First-principles data

F at the Σ3 (112) coherent twin (symmetric tilt about [11̄0]) in bcc W, solute in place of W, solute density per area 1.36 nm⁻² / r²SCAN / min. F-W interatomic distance, d_min: 2.12 Å / Bader charge q_B of the F impurity: -0.79 e / expansion normal to the boundary relative to the clean boundary: -0.03 Å